{"compound": "Mg3 S2 Se1", "space_group": "Immm", "method": "DFT-r2SCAN", "rms vibrational amplitude of S in the a direction at 298 K [angstrom]": 0.082, "b-axis RMS displacement of S at 298 K [angstrom]": 0.085, "rms displacement of S along c at 298 K [angstrom]": 0.082}